Simulation summary

DFT-LDA predicts that HgSe₂Sn in #59 has a reflectance (589 nm) of 56.22 %, a refractive index at 589 nm of 4.202, a refractive index at 193 nm of 1.298, an extinction coefficient k at 193 nm of 1.807 and a lowest q = 0 optical phonon frequency ν_opt (minus sign if imaginary) of -45.51 cm^-1.
r2SCAN meta-GGA predicts that Co7Al2 in P-3m1 has a mean atomic volume of 11.4 A^3/atom.
WC gives Al₂S₄Sr in #97 a ΔE_f of -1.49 eV per atom.
DFT (PBEsol) gives BaPbGe2O6 in Fm-3m a lowest q = 0 optical phonon frequency ν_opt (minus sign if imaginary) of 49.42 cm^-1.
Measurements on O4SiSr2 (phase not stated) find a density of 4.5 g/cm³. r2SCAN meta-GGA gives O₄SiSr₂ in #11 a theoretical density of 4.284 g/cm^3, a mean nearest-neighbour distance of 1.882 Å, an a-axis length of 5.542 Å, a lattice constant b of 5.695 Å, a c of 6.951 Å and a lattice angle β of the conventional cell of 109.1 °.
MS-B86bl gives O₈SnTi₃ in #71 a ΔE_f of -2.59 eV per atom.
DFT (PBEsol) predicts that SrAg2GeS4 in I222 (remark: without LO-TO splitting) has a highest optical phonon frequency at Γ of 384 cm^-1.
DFT (PBEsol) predicts that CaCo2O6 in P-31m (+0.75% uniaxial strain along [11-20]) has a net spin moment of 0.44 μB/atom.
r2SCAN meta-GGA predicts that Nb₂O₆Pb in #12 ((001)-plane biaxial strain: -1.5%) has a lowest q = 0 optical phonon frequency ν_opt (minus sign if imaginary) of 53.82 cm^-1.
PBE0 predicts that AlGa₃In₂N₆ in #1 has a theoretical E_g^dir of 2.952 eV.
DFT (PBEsol) gives CsRbBr2 in R-3m a ΔE_f of -1.88 eV per atom.
PBE0 gives Cd₃Ga₃S₂Sb₃Se in #8 a mean atomic volume of 27.7 A^3/atom.
optB86b-vdW predicts that BaCuGaSn2 in I4mm (on the lattice of BaPtGaSn2) has a DOS near E_F (about ±0.2 eV) of 0.347 states/eV per atom.
r2SCAN+SOC predicts that Ga₄NbTa₃ in #8 has a DOS near E_F (about ±0.4 eV) of 0.241 states/eV per atom and a mixing enthalpy with respect to Cmcm NbGa and Cmcm TaGa of 0.337 meV/atom.
DFT (PBEsol) gives Li2Ba2PAs in P-6m2 a lowest q = 0 optical phonon frequency ν_opt (minus sign if imaginary) of 62.64 cm^-1.
DFT (PBEsol) gives Co₂CuSn in #123 a net spin moment of 0.31 μB/atom.